Crystal  Space group  System  Method  Remark  Result
hexagonal Cs$_3$AuO  P6$_3$/mmc  neutral O self-interstitial (O$_{\mathrm{i}}$), cell size N$_{atoms}$ = 30  r²SCAN  -  theoretical widest gap near the Fermi level 1.559 eV; theoretical gap between filled and empty levels 1.559 eV
HMnCl3  -  In substituting for Mn in a sheet, 1 in 6  HSE12  not the ground state  theoretical widest gap near the Fermi level 2.182 eV; theoretical gap between filled and empty levels 1.554 eV; net spin moment of the cell 26 μB; largest spin moment on one atom 4.603 μB